- magnesium metastannate (MgSnO3) (space group R-3, rhombohedral), R-3-ordered, unlike-pair fraction 62%: GGA-PBEsol energy measured from that of the R-3 ordering with an unlike-pair fraction of 25% 106.3 meV per atom